Calculated properties

crystal	space group	method	result
Al4Te2SeS	Pm	PBE+D3(BJ)	hole mass (harmonic mean over directions) 0.542 m_e; shear modulus (Hill average) 15.84 GPa; Young's modulus (Hill average) 40.00 GPa; Poisson's ratio (Hill average) 0.263
GeSSe	P1	LDA	hole mass (harmonic mean over directions) 0.487 m_e